Simulation summary

HSEsol predicts that Ge1 Si9 Sn2 [P31m] (remark: doubtful: it includes the strain energy of another functional's geometry) has an alloy formation enthalpy from the P3m1 parent compounds SnSi3 and GeSi3 of -2.060 meV/atom.